With r²SCAN+U, we obtain for CsCo3O6 [C2/m] a formation energy of -1.24 eV per atom.
Calculations on ScMn6Sn6 [P6/mmm] with r2SCAN meta-GGA yield a formation energy of -0.15 eV per atom.
With r2SCAN meta-GGA, we obtain for Fe3Ni2 [P4/mmm] a formation energy of -0.07 eV per atom.
With r²SCAN+U, we obtain for LiNiSnO4 [Imma] a formation energy of -1.67 eV per atom.
Calculations on CdSeO4 [F-43m] with r2SCAN meta-GGA yield a formation energy of -0.80 eV per atom. In experiments on CdSeO4 (phase not stated), the formation enthalpy is -634.12 kJ/mol (298.15 K, solution calorimetry).
Calculations on Ni7Al3 [C2/m] with r2SCAN meta-GGA yield a formation energy of -0.46 eV per atom.
Calculations on YCoNi [Imma] with r2SCAN meta-GGA yield a formation energy of -0.21 eV per atom.
Calculations on Ag2Mn2Fe(PO4)3 [C2] with r²SCAN+U yield a formation energy of -2.08 eV per atom.
Calculations on Ca2CrO4 [Pna21] with r²SCAN+U yield a formation energy of -2.83 eV per atom.
Calculations on dolomite-type SrSn(BO3)2 with r2SCAN meta-GGA yield a formation energy of -2.62 eV per atom.
With r2SCAN meta-GGA, we obtain for YCo2Ga3 [Cmcm] a formation energy of -0.41 eV per atom.
With r2SCAN meta-GGA, we obtain for BaCd4Ge3 [P4/mmm] a formation energy of -0.24 eV per atom.
With r2SCAN meta-GGA, we obtain for NaBeP [P63/mmc] a formation energy of -0.59 eV per atom.
With r2SCAN meta-GGA, we obtain for ZrIr2 [Fd-3m] a formation energy of -0.74 eV per atom.
Calculations on V4O7F5 [P1] with r²SCAN+U yield a formation energy of -2.57 eV per atom.
Calculations on V5Te4 [C2/m] (no spin) with r2SCAN meta-GGA yield a formation energy of -0.40 eV per atom.